{"formula": "TiSeS", "sg": "P-3m1, #164", "case": "neutral V_Se, 24-atom supercell, elemental reference states", "xc": "optB88-vdW", "remark": "doubtful: it includes the strain energy of another functional's geometry", "formation energy [eV]": 2.77}
{"formula": "TaVC2", "sg": "P4/mmm, #123", "case": "neutral Vac_Ta, 32-atom supercell, elemental reference states", "xc": "DFT-r2SCAN", "formation energy [eV]": 4.91}